DFT results

Formula, Symmetry, System, Method, Net moment [μB per atom]
Al1 Fe1 Ge1, I4mm, -, HSE06 hybrid DFT, 0.33
C6 Cr1 Si4 W1, P3m1, "+2.4% biaxial strain in (0001), no Poisson relaxation", GGA-PBEsol, 0.17
Co3 Pd2, R-3m, ↑↓↑↓ spin stacking of (11-20) planes, SOGGA11, 0.00
Br2 Cu1 Fe1 I2, C2, -, HSE06 hybrid DFT, 0.00